Calculated properties

1. reaction Mo(N(CH3)2)* + H* → Mo* + HN(CH3)2* on Mo(321): rev-vdW-DF2 (remark: this method missed its lab check; the saddle is only one stage's, and another may be higher; the barrier may be too low, as DFT didn't follow the whole path; DFT didn't follow the whole path) activation energy relative to the separately adsorbed reactants 1.50 eV
2. Rh(C2H5)(PF3)2* + H* → Rh(PF3)2* + C2H6* on Rh(111): RPBE//rev-vdW-DF2 activation energy relative to the separately adsorbed reactants 0.66 eV